DFT results

1. HfSbTe (Immm), (100) surface plane, d_slab = 5.8 Å: AM05 (remark: doubtful) work function 3.76 eV
2. lanthanum osmium boride (LaOs₂B₂) (Fddd), neutral xenon in an interstitial position (Xeᵢ), calculated in a cell of 30 atoms: HSE06 density of states within about 0.4 eV of the Fermi level 0.217 states/eV per atom
3. Zr2Ni4GaSb (P-3m1), neutral Sb vacancy, 32-atom cell: LDA density of states within about 0.4 eV of the Fermi level 0.618 states/eV per atom
4. Si₅C₇ (Pm), neutral carbon vacancy (VC) (site 6 of 7), calculated in a cell of 24 atoms: r²SCAN+D4 theoretical gap between filled and empty levels 0.000 eV
5. barium lanthanum tantalum oxide (Ba₂LaTaO₆) (R3̄), tantalum-site palladium (PdTa), substitution level 1/4: PET-OMat-S (machine-learned potential) substitution energy 9.42 eV
6. MgZn₅Se₂Te₄ (P3m1), neutral zinc vacancy (VZn) (site 2 of 5), 36-atom supercell, elemental reference states: MACE-MPA-0+D3(BJ) (machine-learned potential) formation energy 2.06 eV
7. SrZrGeO5 (C2/c), neutral O vacancy (site 1 of 3), 32-atom cell, from the pure elements: r²SCAN formation energy 7.24 eV
8. arsenic triselenide (P3̄m1), sheet, 1L nanosheet: HSE06+D3 electron effective mass 0.11 m_e